Computed values

In2PSb (P-4m2, tetragonal) by DFT (PBEsol) => average volume per atom 23.6 A^3/atom